PBE0 gives La2LuAlO6 [#14] a computed minimum direct band gap of 6.969 eV.
r2SCAN predicts that GePb2Si2C4Sn [#1] (ε_[001] = -0.5%, uniaxial) has a computed minimum direct band gap of 0.735 eV.